First-principles data

According to r2SCAN, a Ga atom (bonded to 4 O; 2.38 Å from the defect) at interstitial H (charge +1; as a hydroxyl; nearest metals Ga at 2.4 Å, Ga at 2.4 Å, Ga at 2.8 Å, Ga at 3.0 Å and Ga at 3.1 Å) in amorphous Ga-Zn-O with Ga:Zn = 5:1 (remark: not checked against measurements; a learned potential made the glass; without the cell's charged background, about 0.2 eV higher per unit of positive charge; with the core hole its sign may differ) has an initial-state Ga 1s core-level binding energy shift relative to the Ga average in the defect-free film of 0.11 eV and a Ga 1s binding energy shift in the initial-state approximation, relative to the same atom without the defect of 0.43 eV.

At the r2SCAN level, SnAu (P6₃/mmc, no. 194) (NiAs-type structure, in shear on (0001) along [2-1-10], other stresses relaxed) shows a lowest Christoffel eigenvalue ρv² over all propagation directions at 14% shear strain of 7.1 GPa.

At the TASK on r2SCAN geometries level, heavily sulfur-doped BAs (F-43m, 1.1×10²¹ dopant atoms/cm³ on 3.12% of the arsenic sites) (periodic array of neutral dopants, at the undoped r2SCAN lattice, no spin-orbit coupling) (remark: not checked against measurements) shows a Fermi level relative to the conduction band minimum in the rigid-band model of the undoped host with the same number of electrons of 0.313 eV and a g(E_F) of the undoped host in the rigid-band model at equal electron concentration of 6.2e+21 per eV per cm³.

At the r2SCAN level, NaCl (Fm-3m) (in shear on (001) along [110], other stresses relaxed) shows a true shear stress τ at γ = 21% of 2.43 GPa, a true shear stress τ at γ = 24.5% of 2.63 GPa, a true shear stress τ at γ = 28% of 2.73 GPa, a true shear stress τ at γ = 31.5% of 2.76 GPa and a true shear stress τ at γ = 35% of 2.68 GPa.

According to HISS, an O vacancy near the interface of SiO2 on Si0.5Ge0.5(001) strained to Si (0.9 Å into the Si0.5Ge0.5 from interface 1, total charge 0, reaction: Si-Si + H2O → Si-OH + H-Si) (remark: one path at one site in one model; the bonds that change differ from those named; not checked against measurements) has an E_TS − E_FS of 1.64 eV.

At the r2SCAN ΔSCF on r2SCAN+rVV10 geometries level, a C atom (in C2H6In; bonded to 3 H and In; C-In 2.18 Å) of the adsorbed product of the step O-H* + InMe3 → O-InMe2* + CH4 on OH-terminated bixbyite Y₂O₃(111) with a bridging OH density of 3.1 nm⁻² (coverage 0.52 per nm²) (remark: not checked against measurements; the product may have lower forms) shows a ΔBE(C 1s) vs. C bonded to 3 H and In in InMe3(g) of -1.16 eV, a ΔBE_initial(C 1s) vs. C bonded to 3 H and In in gas-phase InMe3 of -0.14 eV and a ΔE_FS(C 1s) relative to C bonded to 3 H and In in gaseous InMe3 of -1.02 eV.

At the PBE0-D3(BJ)//ωB97X-D3(BJ) level, the gas-phase dissociative ionization e⁻ + SbCl2(NHtBu) → SbCl(NHtBu) + Cl⁺ + 2 e⁻ (remark: not checked against measurements) shows a thermochemical onset at 0 K of 16.47 eV.

At the optB88-vdW on rev-vdW-DF2 geometries level, an ordered monolayer of the phosphonic acid C10H6F17O3P (R-PO(OH)2 → RPO3H* + ½ H2, R = 1H,1H,2H,2H-perfluorodecyl) on bare Ti(0001) (2.25 molecules per nm², 1 per cell) (remark: not checked against measurements; r2SCAN+rVV10's magnetism here may be an artefact; noisy by about 0.05 eV) shows a work function of the bare surface of 4.58 eV.

At the LAK on r2SCAN geometries level, a Zn atom (bonded to 4 O; to 3 O without the defect; 3.70 Å from the defect) at an O vacancy holding one H (charge -1; as H on metal; the missing O was bonded to 2 Ga and 1 Zn; nearest metals Ga at 1.8 Å, Ga at 1.9 Å, Ga at 3.1 Å, Ga at 3.1 Å and Zn at 3.3 Å) in amorphous Ga-Zn oxide (Ga:Zn = 2:1) (remark: such values missed their lab check; a learned potential made the glass; metals trap two of the electrons) shows an electric quadrupole interaction constant C_Q(⁶⁷Zn) of 8.7 MHz.

According to ωB97M-V/C-PCM//B3LYP-D4, aqueous Y-O scission with the HF/H₃O⁺ pair as the etchant (YCl₂(H₂O)-OY(OH)₂(H₂O) cluster for Y₂O₃) (3 further explicit waters, etchant at 1 mol/L, its parts already together, a path on which the metal first binds the new group) (remark: this method missed its lab check; the metal has fewer neighbors than in many solids, so may react far more easily than its film; the metal may hold too few waters; ωB97M-V's barriers on metals are below measured ones; forms with a further bridge, which can be much lower, were left out) has an activation free energy at 25 °C (largest rise from the reactants or any earlier minimum) of 22.1 kJ/mol and a log10 of the pseudo-first-order Eyring rate constant per bond in s⁻¹ at 25 °C and 1 mol/L preassociated etchant of 8.9.

At the r2SCAN level, NiAl (Pm-3m) (in tension along [210], other stresses relaxed) shows a relative change in volume ΔV/V_0 under 15% tensile strain of 3.8 %, a relative change in volume ΔV/V_0 under 17.5% tensile strain of 4.4 %, a relative change in volume ΔV/V_0 under 20% tensile strain of 5.0 %, a relative change in volume ΔV/V_0 under 22.5% tensile strain of 5.9 %, a relative change in volume ΔV/V_0 under 25% tensile strain of 6.6 % and a relative change in volume ΔV/V_0 under 27.5% tensile strain of 7.7 %.

According to r2SCAN molecular dynamics, the recoil ejection of TiCl from the surface of chlorinated rutile TiO2(110), with 2.6 terminal Cl and 2.6 bridging Cl per nm² (kick along the outward normal to the group TiCl as a whole, which has 5 Ti-O bonds to the surface and whose Ti lies 2.21 Å below the highest atom, 1.15 nm² cell at 0 K, one trajectory after a recoil of 23.34 eV) has a net restoring force F acting on the recoiling TiCl at 71.56 fs of 2.25 eV/Å, a net restoring force F acting on the recoiling TiCl at 88.51 fs of 1.61 eV/Å, a net restoring force F acting on the recoiling TiCl at 110.74 fs of 0.91 eV/Å, a net restoring force F acting on the recoiling TiCl at 132.77 fs of 0.57 eV/Å and a net restoring force F acting on the recoiling TiCl at 159.53 fs of 0.39 eV/Å.

According to rev-vdW-DF2, the reaction Rh(CH2CHCH2)(CO)2* + H* → Rh(CO)2* + CH3CHCH2* on Si-terminated MnP-type RhSi(011) (axes b < a < c) precovered with 12.6 H per nm² (1.58 nm² cell) (remark: this method missed its lab check on clean surfaces' barriers; the layer rearranges into a higher form than its reference, and a lower one may exist; the barrier may be too low, as DFT didn't follow the whole path; DFT didn't follow the whole path) has an activation barrier with respect to the separately adsorbed reactants of 1.05 eV.

According to DD-PBE0 on HSE06 geometries, a defect pair of a substitutional N impurity at the O site and a substitutional Sr impurity at the Hf site (NO–SrHf) in ferroelectric orthorhombic HfO₂ (charge 0, spin 1/2, on the O site with 3 Hf at a mean 2.10 Å, about C1 symmetry, nucleus: O with 3 Hf at 2.06 to 2.15 Å, 2.65 Å from the atom with the most spin) (remark: the electron may be partly the host's own) has an isotropic hyperfine parameter a for ¹⁷O of -12.1 MHz, a ¹⁷O dipolar hyperfine coupling T (A∥ = a_iso + 2T) of -5.60 MHz, a quadrupolar coupling constant χ of oxygen-17 of 2.42 MHz and a net unpaired spin inside the atomic Voronoi polyhedron of 0.032 electrons.

At the r2SCAN + transition-state theory level, an interstitial O2 molecule in amorphous In-Ga-Zn oxide (In:Ga:Zn = 1:1:2) (mean over sites beside voids) (remark: a learned potential made the glass; not checked against measurements; it may sooner change its charge at most sites; a lower hop is often missed; one hop doesn't show how mobile it is) shows a log10 rate of the lowest-barrier O₂ diffusion hop, in s⁻¹, charge state 0, T = 100 °C of -10.2, a log10 rate of the lowest-barrier O₂ diffusion hop, in s⁻¹, charge state 0, T = 250 °C of -3.8 and a log10 rate of the lowest-barrier O₂ diffusion hop, in s⁻¹, charge state 0, T = 400 °C of -0.2.

At the r2SCAN level, a free-standing 1.46 nm thick (110) film of OsSi (Pm-3m) (7 atomic layers) shows a relaxed d_1,2 (top layer = 1) of 2.066 angstrom, a relaxed d_2,3 (top layer = 1) of 2.073 angstrom and a relaxed d_3,4 (top layer = 1) of 2.076 angstrom.

At the HSE06 ΔSCF level, an In atom (bonded to 6 O at 2.05 to 2.35 Å; 3.6 Å from the defect's centre; 2.4 Å into the amorphous InGa3Zn2O8 from the interface) at an O vacancy with added 2 H (charge +4; 1.0 Å into the amorphous HfO2 from the interface) in a stack of amorphous InGa₃Zn₂O₈ capped with amorphous HfO₂ (remark: atoms' shifts narrowly missed their lab check; one small model of the interface; includes a wider rearrangement of the stack; the passivant doesn't stay bonded at the defect) shows a defect-induced shift in the In 3d binding energy of the same atom of 0.53 eV.

At the HSE06//r2SCAN+rVV10 level, the reaction O(surface) + 1/2 S2(g) → S(surface) + 1/2 O2(g) on initially bare (100) surface of MgO after O→S exchange of 8.5 per nm² (1.41 nm² cell) (remark: not checked against measurements; a rebuilt layer, which a real surface needn't reach) shows a mean energy change of the reaction on going from zero to this coverage of 2.34 eV.

At the PBEsol on HSE06 geometries level, copper on the boron site in BN (F-43m) (charge -1, spin 1/2, about Cs symmetry, nucleus: N with 3 B at 1.49 to 1.51 Å and 1 Cu at 1.81 Å, 1.81 Å from the atom with the most spin, mean of 2 alike) shows a ¹⁴N isotropic hyperfine coupling constant of 3.90 MHz, a nitrogen-14 anisotropic hyperfine parameter (A∥ − a)/2 of 5.65 MHz, a C_Q(¹⁴N) of -1.48 MHz and a net unpaired spin inside the atomic Voronoi polyhedron of 0.093 electrons.

At the rev-vdW-DF2 level, the reaction SiH3CH3* → SiH2CH3* + H* on Si-terminated tetragonal WSi2(112) precovered with 4.8 CH3 per nm² (1.24 nm² cell) (remark: not checked against measurements; the surface itself rearranges) shows a reaction energy at infinite separation of the adsorbed species of -0.34 eV.

At the HISS level, W on Hf's site next to interstitial H in HfZrO4 (Pc) (net spin 1 μB at charge -2 and 0 μB at charge -3, in a metastable form at charge -2) shows a ΔQ in the one-dimensional configuration coordinate diagram (-2/-3) of 3.12 amu^½ Å and a maximum displacement of any atom between the q = -2 and q = -3 geometries of 0.32 angstrom.

According to HSE06, a defect pair of a substitutional Ga impurity at the In site and an In-site vacancy (GaIn–VIn) in bixbyite In₂O₃ (on the In site with 6 O neighbours at a mean 2.19 Å and the In site with 6 O neighbours at a mean 2.19 Å, net spin 1 μB at charge -2 and 0 μB at charge -3, in a metastable form at charge -3) (remark: one charge is never the lowest (negative U); the carrier changes its orbital on the way; the host also self-traps holes; from an extrapolated curve; such barriers missed their lab check, and real ones can be far lower) has a classical activation energy for hole capture at charge -3, from the CC diagram of 0.25 eV.

According to r2SCAN, interstitial Ni in amorphous ZnSnO₃ (Fermi level at mid-gap) (remark: not checked against measurements; a learned potential made the glass) has an energetically favoured charge state of 2 e.

At the HSE06 level, a defect pair of a substitutional Mg impurity at the Al site and a H interstitial (Mg_{Al}–Hᵢ) in theta-Al₂O₃ (charge -1, spin 1/2, on the Al site with 6 O at a mean 1.93 Å, about C1 symmetry, nucleus: O with 3 Al at 1.78 to 1.87 Å, 2.25 Å from the atom with the most spin) (remark: this charge is never the stable one) shows an isotropic hyperfine parameter a for ¹⁷O of -41.5 MHz, a ¹⁷O dipolar hyperfine coupling T (A∥ = a_iso + 2T) of -6.63 MHz, a quadrupolar coupling constant χ of oxygen-17 of 3.00 MHz, an electric field gradient asymmetry parameter of 0.13, a net unpaired spin inside the atomic Voronoi polyhedron of 0.038 electrons and a s-projected spin magnetization within the atom's PAW sphere of 0.005 electrons.